Calculated properties

When a N-on-Si antisite defect in beta-silicon nitride [No. 176] (charge +2, spin 1/2, about Cs symmetry, nucleus: N with 3 Si at 1.72 to 1.73 Å, 2.8 Å from the atom with the most spin, mean of 2 alike) is calculated with HSE06 hybrid DFT, the isotropic ¹⁴N hyperfine coupling a is 1.44 MHz, the axial ¹⁴N hyperfine coupling b (A∥ = a + 2b) is 1.16 MHz, the quadrupole coupling eQVzz/h of ¹⁴N is -2.29 MHz, the field-gradient asymmetry η is 0.09, the net spin on the atom (in its Voronoi cell) is 0.016 electrons and the net s spin on the atom (in its PAW sphere) is 0.001 electrons.